Crystal	Symmetry	Theory	Chain–chain binding energy E_bind [meV/Å]
orthorhombic BPS4	I222	rev-vdW-DF2	120